{"formula": "HCOOH on am-Al2O3 with a surface OH concentration of 7.2×10¹⁴ cm⁻²", "case": "adsorbed without dissociation, 0.90/nm²", "xc": "r2SCAN+rVV10", "remark": "one small patch, and a learned potential made the glass; the surface is metastable, as it has a lower form; at best metastable, as a reacted form is lower in r2SCAN+rVV10", "shortest bond from adsorbate O to surface Al [Å]": 1.97, "shortest hydrogen bond (O-H···O, from the adsorbate's H to the acceptor) [Å]": 1.51, "largest change in O-H bond length on adsorption [Å]": 0.066, "largest change in C-O bond length on adsorption [Å]": -0.056, "largest change in C-H bond length on adsorption [Å]": -0.005}
{"formula": "amorphous In-Ga oxide (In:Ga = 3:1)", "case": "O atom (bonded to 4 In at 2.17 to 2.35 Å), defect-free, quenched sample 3", "xc": "r2SCAN with semicore states", "remark": "such values missed their lab check; a learned potential made the glass", "quadrupole coupling C_Q of ¹⁷O [MHz]": 2.43}